Computed values

At the PBEsol level, a (001) film of Ta10Nb (about 7 Å thick ({510} on the underlying cubic axes), with V for the outermost Ta) shows a workfunction of 3.84 eV.
At the PBEsol level, the (11-20) surface of CsErS2 (R-3m) (8.1 Å film) (remark: doubtful: the run may have ended in a false, metastable or unconverged electronic or spin state) shows a VBM depth below vacuum of 4.16 eV.
At the LDA level, a carbon substitutional on nitrogen (site 2 of 5) in Ga<sub>2</sub>Al<sub>4</sub>N<sub>5</sub>As (Cm, #8) (1 in 10) (remark: doubtful: it includes the strain energy of another functional's geometry) shows a ΔE<sub>sub</sub> of 2.80 eV.
According to SG4, a tin substitutional on gallium in Nb<sub>10</sub>Ga<sub>6</sub>C (niobium gallium carbide) (P-31m, #162) (1 in 12) (remark: doubtful: it includes the strain energy of another functional's geometry) has a ΔE<sub>sub</sub> of 0.42 eV.
According to HSE06, the (110) surface of Sc5Ru4Ga (P4/mmm) (9.1 Å film) (remark: doubtful: it includes the strain energy of another functional's geometry) has a γ<sub>surf</sub> of 1.95 J/m^2.
At the HSE06 level, the (100) surface of K2CuNbSe4 (Fddd) (4.3 Å film) (remark: doubtful: it includes the strain energy of another functional's geometry) shows a γ<sub>surf</sub> of 0.89 J/m^2.
At the OFR2 level, a neutral vacant nitrogen site in Ti<sub>4</sub>AuSbN<sub>2</sub> (P-6m2, #187) (32-atom cell, from the pure elements) (remark: doubtful: it includes the strain energy of another functional's geometry) shows an energy of formation of 4.16 eV.
At the LDA level, the (0 0 1) facet of BaCdS<sub>2</sub> (barium cadmium sulfide) (Pnma, #62) (13.8 Å film) shows an EA of 3.84 eV.
At the HSE06 level, Mg substituting for Zn in Sr2ZnIn2 (C2/m) (1 in 6) (remark: doubtful: it includes the strain energy of another functional's geometry) shows a ΔE<sub>sub</sub> of 0.17 eV.
At the HSE06+D3 level, an ultrathin sheet of ZrSSe (Pmn2<sub>1</sub>, #31) (1 layer) shows an EA of 5.03 eV.
According to r2SCAN, the SrBeSbH(11-20) surface (P3m1, #156) (16.8 Å film) has an EA of 2.96 eV.
At the r2SCAN level, Hg substituting for Al in MgZnGaAl2 (I4mm) (1 in 10) shows a ΔE<sub>sub</sub> of 0.46 eV.